Calculated properties

Calculations on PtSnTe3S [P3m1] (+1% uniaxial strain along [11-20]) with r2SCAN+D3(BJ) (remark: without LO-TO splitting) yield a highest Γ-point phonon frequency of 248 cm-1.

With MACE-MPA-0+D3(BJ) (machine-learned potential), we obtain for HgPtCl6 [C2/m] (-3% uniaxial strain along [001]) (remark: without LO-TO splitting) a highest Γ-point phonon frequency of 337 cm-1.

With rVV10, we obtain for In2TiH6 [C2/m] (remark: without LO-TO splitting) a highest Γ-point phonon frequency of 1435 cm-1.

Calculations on TiNb3S8 [C2/m] with rVV10 (remark: without LO-TO splitting) yield a highest Γ-point phonon frequency of 375 cm-1.

With PET-OMAD-S (machine-learned potential), we obtain for Ag2HgPbSTe3 [Cm] (remark: without LO-TO splitting) a highest Γ-point phonon frequency of 247 cm-1.

Calculations on PdAu2Zn2 [R-3m] (-1% biaxial strain in the (0001) plane) with HSE06 hybrid DFT (remark: without LO-TO splitting) yield a highest Γ-point phonon frequency of 185 cm-1.

With HSE06 hybrid DFT, we obtain for W3Ru [Immm] (remark: without LO-TO splitting) a highest Γ-point phonon frequency of 213 cm-1.

Calculations on osmium disilicide [P4/mmm] with GGA-PBEsol (remark: without LO-TO splitting) yield a highest Γ-point phonon frequency of 577 cm-1.

Calculations on LaPtNiAl [R3m] with GGA-PBEsol (remark: without LO-TO splitting) yield a highest Γ-point phonon frequency of 337 cm-1.

With GGA-PBEsol, we obtain for Nb2CuCS2 [P3m1] (at 10 GPa) (remark: without LO-TO splitting) a highest Γ-point phonon frequency of 686 cm-1.

Calculations on In5AlN4As2 [P3m1] with GGA-PBEsol (remark: without LO-TO splitting) yield a highest Γ-point phonon frequency of 680 cm-1.

Calculations on AgYScAl [F-43m] with HSE06 hybrid DFT (remark: without LO-TO splitting) yield a highest Γ-point phonon frequency of 249 cm-1.